PET-OMat-S (machine-learned potential) run on MnNiAsBr [P3m1] finished: formation enthalpy = -0.2 eV/atom
PBE run on ordered Mg0.8Zn0.2O [Immm] finished: formation enthalpy = -2.4 eV/atom
PBE run on ordered CdSe0.5Te0.5 [R3m] finished: formation enthalpy = -0.5 eV/atom
SevenNet-l3i5 (machine-learned potential) run on Y5ScTa2O14 (yttrium scandium tantalum oxide) [C2/m] finished: formation enthalpy = -3.3 eV/atom
PBEsol run on As5Ga6P [P3m1] finished: formation enthalpy = -0.3 eV/atom
LDA run on Pt3SSe7Ta [P3m1] finished: formation enthalpy = -0.5 eV/atom
PBEsol run on Ru4Pt2NiAl7 [P4mm] finished: formation enthalpy = -0.8 eV/atom
MS2 run on Ge2Pb3C3Sn2 [P3m1] (remark: doubtful: it includes the strain energy of another functional's geometry) finished: formation enthalpy = 0.9 eV/atom
rev-vdW-DF2 run on GeBi3SbTe7 [P3m1] finished: formation enthalpy = -0.2 eV/atom
PBEsol run on HfSnS4 [P-4m2] finished: formation enthalpy = -0.8 eV/atom
PBEsol run on Sc3TaO7 (scandium tantalum oxide) [Cmmm] (remark: doubtful: it includes the strain energy of another functional's geometry) finished: formation enthalpy = -3.3 eV/atom
PBEsol run on ordered Mg0.2Cd0.8O [I-4m2] finished: formation enthalpy = -1.3 eV/atom